[DFT (PBEsol)] Ti₅Pt [C2/m, #12]: bulk modulus B_0 = 142 GPa